First-principles data

reconstructed fluorinated h-La2O3(0001) with F, after adsorption of 3.3 HF per nm², simulation cell with a 1.20 nm² cross-section parallel to the surface by r2SCAN+rVV10 (remark: a rebuilt layer, which a real surface needn't reach; from a provisional projection) => bond-averaged ICOHP before surface treatment for the surviving backbonds to F and O of a surface La atom to which the treatment attaches 1 new F -3.09 eV, modified-surface average ICOHP of uncleaved back bonds to fluorine and oxygen, for surface lanthanum bound to 1 of the introduced fluorine atoms -2.99 eV
interstitial B at the coincidence interface of Si-terminated NiSi2(111) with O-terminated α-quartz SiO2(0001), one impurity atom per 0.88 nm², near-coincidence match of 7:4 surface cells, in-plane rotation 19.1°, misfit accommodated by straining SiO2 2.4% and 2.4% by PBEsol (remark: not checked against measurements; an idealized interface, with no sites tried inside the SiO2; the partner has distorted; may depend strongly on the coverage) => ground-state-site segregation energy from an interstitial site in bulk NiSi2 (negative if energetically favourable) -2.99 eV
amorphous GaZnO_x (Ga/Zn = 1/2), Zn atom (bonded to 4 O; 3.36 Å from the defect) at an O vacancy holding two H (charge 0; as two H on metals; the missing O was bonded to 1 Ga and 3 Zn; nearest metals Ga at 1.7 Å, Zn at 2.2 Å, Zn at 2.4 Å, Zn at 2.5 Å and Zn at 3.3 Å) by LAK on r2SCAN geometries (remark: such values missed their lab check; a learned potential made the glass; includes a lasting rearrangement of the glass) => ⁶⁷Zn C_Q 25.7 MHz
first-order saddle point on the gas-phase ligand-exchange pathway from W(CH3)3F3 + Al(CH3)3 to W(CH3)4F2 + Al(CH3)2F, singlet channel, step 1 out of 2 by ωB97X-D3(BJ) => Al–F distance (bond formed in the reaction) 1.88 angstrom, Mayer bond index of the Al-F bond that the reaction creates 0.44